SrAu2S2 (I41/amd), interstitial S by HSE06 (remark: further charges may be stable) -> transition level above valence band (0/-2) 2.18 eV, transition level below conduction band (0/-2) 0.25 eV
ZnSnP₁₄ (Pnma, #62), vacancy on the phosphorus sublattice, Wyckoff position 8d at (0.14, 0.05, 0.12) by DD-RSH-CAM (remark: further charges may be stable) -> transition level above valence band (+1/-1) 1.07 eV, transition level below conduction band (+1/-1) 0.81 eV
Ba₂TiS₄ (Pnma, #62), vacancy on the sulfur sublattice, Wyckoff position 8d at (0.17, 0.51, 0.65) by DD-RSH-CAM (remark: further charges may be stable; From another starting structure this defect rearranged the whole cell, so a lower form exists, its energies are upper limits, and its levels may be wrong) -> transition level above valence band (+2/+1) 0.65 eV, transition level below conduction band (+2/+1) 2.93 eV, transition level above valence band (+1/0) 3.20 eV, transition level below conduction band (+1/0) 0.38 eV
beta-silicon nitride (P6₃/m, #176), pair made of carbon incorporated on the nitrogen sublattice and hafnium incorporated on the silicon sublattice by r2SCAN -> transition level above valence band (+1/0) 0.44 eV, transition level above valence band (0/-1) 1.22 eV